When a two-dimensional structure of rhombohedral WSeTe in No. 160 (number of layers: 3) is calculated with PBE+rVV10L (remark: doubtful), the ionization potential (IP) is 3.7 eV.

We ran PBE+D3(BJ) on a two-dimensional structure of monoclinic W$_{2}$SSe$_{3}$ in No. 10 (layer number N = 1) (remark: doubtful) and found that its ionization potential (IP) is 5.0 eV.

When a two-dimensional structure of monoclinic In$_{2}$SSe$_{2}$ in No. 8 (number of layers: 2) is calculated with DFT (LDA) (remark: doubtful), the ionization potential (IP) is 6.4 eV.

When the (100) face of tetragonal GaAlWO$_{6}$ (gallium aluminum tungsten oxide) in No. 113 (t$_{film}$ = 6.9 Å) is calculated with DFT (PBE), the ionization potential (IP) is 7.7 eV.